Computed values

In [P6/mmm] was studied in DFT-PBE (remark: doubtful), where its mean nearest-neighbour (NN) spacing equals 3.163 Å, its lattice parameter a equals 5.554 Å and its mean radius of the first coordination shell around the indium site equals 3.445 Å.

Within DFT-PBEsol, a sheet of W2Se3S (+2% biaxial strain in its plane) is found to have a mean nearest-neighbour (NN) spacing of 2.472 Å, a vertical height h between the lowest and highest atoms of 3.351 Å, a d$_{min}$(S–first shell) of 2.408 Å and a maximum distance from S to its first-shell neighbors of 2.417 Å.

HgCd3S2Se2 [P3m1] (+2% biaxial strain in the (0001) plane, other dimensions held) was studied in DFT-r2SCAN, where its mean nearest-neighbour (NN) spacing equals 2.623 Å, its d$_{min}$(Se–first shell) equals 2.669 Å and its maximum distance from Se to its first-shell neighbors equals 2.693 Å.

trigonal PbSnS$_{2}$ [P3m1, trigonal] (in the unit cell of PbZnS$_{2}$) was studied in rev-vdW-DF2, where its mean nearest-neighbour (NN) spacing equals 2.575 Å and its mean distance d$_{avg}$ of the 4 nearest atoms from the Sn site equals 2.569 Å.

HfPtSi [Pnma] (on the lattice of TiPtSi) was studied in DFT-PBEsol, where its mean nearest-neighbour (NN) spacing equals 2.478 Å and its mean distance d$_{avg}$ of the 15 nearest atoms from the Hf site equals 2.937 Å.

Within DFT-PBE, hexagonal IrAg [P$\bar{6}$m2, hexagonal] (in the unit cell of CoAg) is found to have a mean nearest-neighbour (NN) spacing of 2.716 Å and a mean distance d$_{avg}$ of the 12 nearest atoms from the Ir site of 2.749 Å.

Within DFT-PBE, trigonal AuCuGe$_{2}$ [P$\bar{3}$m1, trigonal] ((10$\bar{1}$0) biaxial strain, ε$_{∥}$ = +2%, ε$_{⊥}$ = 0) is found to have a mean nearest-neighbour (NN) spacing of 2.617 Å, a d$_{min}$(Ge–first shell) of 2.593 Å and a maximum distance from Ge to its first-shell neighbors of 2.763 Å.

trigonal Sn$_{4}$Ge$_{2}$Se$_{3}$Te$_{3}$ [P3m1, trigonal] ([0001], [11$\bar{2}$0] shear strain component = +2.25%) was studied in DFT-PBEsol, where its mean nearest-neighbour (NN) spacing equals 2.874 Å, its d$_{min}$(Te–first shell) equals 2.841 Å and its maximum distance from Te to its first-shell neighbors equals 3.289 Å.

cubic ScSb [Fm$\bar{3}$m, cubic] (in the unit cell of ScSe) was studied in DFT-PBE, where its mean nearest-neighbour (NN) spacing equals 2.741 Å and its mean distance d$_{avg}$ of the 6 nearest atoms from the Sb site equals 2.741 Å.

Within DFT-PBE, tetragonal TaVC$_{2}$ [P4/mmm, tetragonal] (in the unit cell of TaNbC$_{2}$) is found to have a mean nearest-neighbour (NN) spacing of 2.239 Å and a mean distance d$_{avg}$ of the 6 nearest atoms from the V site of 2.239 Å.

cubic ScIn$_{3}$N$_{4}$ [Pm$\bar{3}$m, cubic] ((001) biaxial strain, ε$_{∥}$ = -4.5%, ε$_{⊥}$ = 0) was studied in DFT-PBEsol, where its mean nearest-neighbour (NN) spacing equals 2.203 Å, its d$_{min}$(N–first shell) equals 2.203 Å and its maximum distance from N to its first-shell neighbors equals 2.307 Å.

tetragonal BaYAgCuO$_{5}$ [P4mm, tetragonal] ((001) biaxial strain, ε$_{∥}$ = +1%, ε$_{⊥}$ = 0) was studied in DFT-PBE, where its mean nearest-neighbour (NN) spacing equals 2.174 Å, its d$_{min}$(Y–first shell) equals 2.436 Å and its maximum distance from Y to its first-shell neighbors equals 2.448 Å.

A sheet of MgO was studied in DFT-PBEsol, where its mean nearest-neighbour (NN) spacing equals 2.033 Å, its vertical height h between the lowest and highest atoms equals 2.210 Å, its lattice parameter a equals 2.874 Å and its mean distance d$_{avg}$ of the 3 nearest atoms from the Mg site equals 2.033 Å.

Within DFT-PBEsol, orthorhombic Ru$_{2}$Si [Pnma, orthorhombic] (in the unit cell of Ni$_{2}$Si) is found to have a mean nearest-neighbour (NN) spacing of 2.287 Å and a mean distance d$_{avg}$ of the 13 nearest atoms from the Ru site of 2.520 Å.

Within DFT-PBEsol, rutile (TiO$_{2}$) ((001) biaxial strain, ε$_{∥}$ = +3.6%, ε$_{⊥}$ = 0) is found to have a mean nearest-neighbour (NN) spacing of 1.958 Å, a d$_{min}$(Ti–first shell) of 1.958 Å and a maximum distance from Ti to its first-shell neighbors of 2.073 Å.

hexagonal Ta$_{2}$V$_{3}$Si [P6$_{3}$/mmc, hexagonal] ((0001) biaxial strain, ε$_{∥}$ = +4.5%, ε$_{⊥}$ = 0) was studied in DFT-r2SCAN, where its mean nearest-neighbour (NN) spacing equals 2.664 Å, its d$_{min}$(Ta–first shell) equals 2.960 Å and its maximum distance from Ta to its first-shell neighbors equals 3.179 Å.

Al2AsP [P-4m2] (-1.5% uniaxial strain along [110], other dimensions held) was studied in DFT-PBE, where its mean nearest-neighbour (NN) spacing equals 2.406 Å, its d$_{min}$(Al–first shell) equals 2.391 Å and its maximum distance from Al to its first-shell neighbors equals 2.450 Å.

monoclinic Ta$_{3}$VN$_{4}$O$_{4}$ [Cm, monoclinic] (in the unit cell of Ta$_{3}$NbN$_{4}$O$_{4}$) was studied in DFT-r2SCAN, where its mean nearest-neighbour (NN) spacing equals 1.897 Å and its mean distance d$_{avg}$ of the 6 nearest atoms from the V site equals 2.068 Å.

A freestanding sheet of GeS (in the unit cell of GeSe) was studied in DFT-PBE, where its mean nearest-neighbour (NN) spacing equals 2.388 Å, its vertical height h between the lowest and highest atoms equals 2.458 Å and its mean distance d$_{avg}$ of the 3 nearest atoms from the S site equals 2.505 Å.

Within DFT-r2SCAN, tetragonal ZrSiO$_{4}$ [P4/nbm, tetragonal] ([100], [001] shear strain component = +4.5%) is found to have a mean nearest-neighbour (NN) spacing of 1.746 Å, a d$_{min}$(Si–first shell) of 1.656 Å and a maximum distance from Si to its first-shell neighbors of 1.668 Å.

Within DFT-r2SCAN, hexagonal ScIn$_{2}$AlO$_{6}$ [P$\bar{6}$m2, hexagonal] (in the unit cell of ScGa$_{2}$AlO$_{6}$) is found to have a mean nearest-neighbour (NN) spacing of 1.930 Å and a mean distance d$_{avg}$ of the 6 nearest atoms from the In site of 2.123 Å.

SrPd2Sb2 [P4/nmm] (on the lattice of LaPd2Sb2) was studied in DFT-r2SCAN, where its mean nearest-neighbour (NN) spacing equals 2.806 Å and its mean distance d$_{avg}$ of the 18 nearest atoms from the Sr site equals 3.578 Å.

NbWMo2Se8 [Pmm2] (+1.6% biaxial strain in the (010) plane, other dimensions held) was studied in PBE+D3(BJ), where its mean nearest-neighbour (NN) spacing equals 2.549 Å, its d$_{min}$(Mo–first shell) equals 2.547 Å and its maximum distance from Mo to its first-shell neighbors equals 2.547 Å.

Within PBE+D3(BJ), trigonal In$_{2}$Ga$_{2}$SSe$_{3}$ [P3m1, trigonal] ((0001) biaxial strain, ε$_{∥}$ = +4.5%, ε$_{⊥}$ = 0) is found to have a mean nearest-neighbour (NN) spacing of 2.587 Å, a d$_{min}$(S–first shell) of 2.571 Å and a maximum distance from S to its first-shell neighbors of 2.571 Å.

Within DFT-PBEsol, NiAl [R-3m] (+4.5% biaxial strain in the (0001) plane, other dimensions held) is found to have a mean nearest-neighbour (NN) spacing of 2.526 Å, a d$_{min}$(Al–first shell) of 2.526 Å and a maximum distance from Al to its first-shell neighbors of 2.822 Å.

monoclinic PbSi$_{5}$N$_{8}$ [Pm, monoclinic] (in the unit cell of GeSi$_{5}$N$_{8}$) was studied in DFT (LDA), where its mean nearest-neighbour (NN) spacing equals 1.738 Å and its mean distance d$_{avg}$ of the 4 nearest atoms from the Pb site equals 2.055 Å.

ReRu [P3m1] (+3% biaxial strain in the (0001) plane, other dimensions held) was studied in DFT-PBEsol, where its mean nearest-neighbour (NN) spacing equals 2.686 Å, its d$_{min}$(Re–first shell) equals 2.659 Å and its maximum distance from Re to its first-shell neighbors equals 2.807 Å.

orthorhombic SnSi$_{2}$CGe$_{2}$ [Imm2, orthorhombic] ((001) biaxial strain, ε$_{∥}$ = +2.4%, ε$_{⊥}$ = 0) was studied in DFT-PBEsol, where its mean nearest-neighbour (NN) spacing equals 2.264 Å, its d$_{min}$(Si–first shell) equals 2.069 Å and its maximum distance from Si to its first-shell neighbors equals 2.392 Å.

SrNbO3 [Pnma] (+2.4% shear strain between [010] and [100]) was studied in DFT-PBE, where its mean nearest-neighbour (NN) spacing equals 2.165 Å, its d$_{min}$(Sr–first shell) equals 2.681 Å and its maximum distance from Sr to its first-shell neighbors equals 3.157 Å.

trigonal CsBiRe$_{2}$O$_{8}$ [P$\bar{3}$m1, trigonal] ((0001) biaxial strain, ε$_{∥}$ = +3%, ε$_{⊥}$ = 0) was studied in DFT-r2SCAN, where its mean nearest-neighbour (NN) spacing equals 1.954 Å, its d$_{min}$(O–first shell) equals 1.742 Å and its maximum distance from O to its first-shell neighbors equals 1.794 Å.

Within PBE+D3(BJ), Hf3ZrSe8 [C2/m] (-2.4% biaxial strain in the (100) plane, other dimensions held) is found to have a mean nearest-neighbour (NN) spacing of 2.649 Å, a d$_{min}$(Se–first shell) of 2.646 Å and a maximum distance from Se to its first-shell neighbors of 2.666 Å.

Within DFT-PBE, a sheet of ZrSnS4 is found to have a mean nearest-neighbour (NN) spacing of 2.569 Å, a vertical height h between the lowest and highest atoms of 2.930 Å, a lattice parameter a of 3.674 Å, a unit cell dimension b of 6.468 Å and a mean distance d$_{avg}$ of the 6 nearest atoms from the Zr site of 2.587 Å.